Calculated properties

single Al adatom on clean RuO2(110) by rev-vdW-DF2 => distance to the nearest O atom (at the easiest hop's saddle) 1.78 Å, height above the clean surface's outermost atom (at the easiest hop's saddle) 1.67 Å, Bader charge (at the easiest hop's saddle) 0.99 e, magnitude of its Hirshfeld spin moment (at the easiest hop's saddle) 0.01 μB
Na/α-quartz SiO2(0001) (single adatom, bare siloxane-terminated surface) by r2SCAN+rVV10 => distance to the nearest O atom (at the easiest hop's saddle) 3.71 Å, height above the clean surface's outermost atom (at the easiest hop's saddle) 3.37 Å, Bader charge (at the easiest hop's saddle) 0.10 e, magnitude of its Hirshfeld spin moment (at the easiest hop's saddle) 0.85 μB